GeHgSb₂ in I-42d, (1 1 0)-oriented surface, 11.2 Å slab
functional: r²SCAN+SOC
calculated minimum direct band gap: 0.420 eV

Co₄NiPd in Amm2, (1 1 0)-oriented surface, 4.3 Å slab
functional: DFT (PBEsol)
specific surface energy: 2.58 J m-2

Ba₂CuO₆U in I4/m
functional: HSE06 hybrid DFT
calculated bandgap energy: 3.15 eV

As₂HfMn in P-3m1, neutral Mn vacancy defect, 32 atoms per supercell, pure elements as reference
functional: r2SCAN meta-GGA
E_f: 1.30 eV

AlCTa₂ MAX phase, Be atom occupying an Al lattice site, on 1 of 8 sublattice sites
functional: r2SCAN meta-GGA
unit-cell edge length a: 3.072 angstrom
unit-cell parameter c: 13.86 angstrom
doped-site bond distance d_avg, averaged over the 12 nearest neighbours: 2.936 angstrom
per-atom volume change ΔV/V_0: -0.792 %

KLiO in Cmce, (0 1 0)-oriented surface, 9.5 Å slab
functional: GAM
remark: doubtful: it includes the strain energy of another functional's geometry
specific surface energy: 0.79 J m-2

Ti₂S₃ (titanium(III) sulfide) in P-31c, neutral Ti vacancy defect (site 1 of 3), 40-atom simulation cell
functional: DFT-LDA
DOS near E_F (about ±0.4 eV): 0.570 states/eV per atom

Sr3Ca4 in I4/mmm, (101) surface, 9.0 Å film
functional: WC
specific surface energy: 0.69 J m-2

HfI₄ (hafnium tetraiodide) in P-1, neutral H in an interstitial position, 30-atom simulation cell
functional: DFT (PBEsol)
net μ_spin per cell: 1 μ_B
highest spin moment of any atom: 0.393 μ_B

Sr2ScAgTe4 in P2/m
functional: r2SCAN meta-GGA
cell volume per atom: 31.9 Å^3/atom

Al₃Ir in P4₂/mnm
functional: r²SCAN+D3(BJ)
cell volume per atom: 16.9 Å^3/atom

AlAu₂ in Fm-3m, (1 1 0)-oriented surface, 17.0 Å slab
functional: DFT-LDA
work function φ: 4.93 eV